Calculated properties

formula; symmetry; case; theory; remark; result
MgHgZn₂TeSe₃; Cm; -3% biaxial strain in the (001) plane; DFT-PBEsol; -; conduction-band effective mass 0.09 m0
CaIn2As2; P63/mmc; -; PET-OMat-S (machine-learned potential); -; "elastic constant C44 23.80 GPa; isotropic Poisson ratio (VRH) 0.249; aggregate compressional wave velocity V_P 3.983 km/s; transverse elastic wave velocity in the polycrystal 2.302 km/s; Debye temperature from elastic constants 251.6 K"
MgPb₂SnS₄; C2/m; -; LC-ωPBE; doubtful: the step to a band edge, which was taken from another method's bands, may not hold here; theoretical electronic band gap 4.6 eV
Ba₂SrPbTe₄; P2/m; -; PET-OMat-S (machine-learned potential); -; E_form -1.4 eV/atom